| Crystal | System | Method | Remark | Equilibrium charge state with EF = E_VBM of Si0.25Ge0.75 [e] | Stable charge state at the CBM of Si0.25Ge0.75 [e] |
|---|---|---|---|---|---|
| Ge dangling bond backed by two Si and one Ge near the interface of SiO2 on relaxed Si0.25Ge0.75(001) | located in Si0.25Ge0.75, interface 1 at a distance of 1.4 Å | HSE06 | one site in one model; shallow levels aren't counted | 0.00 | -1 |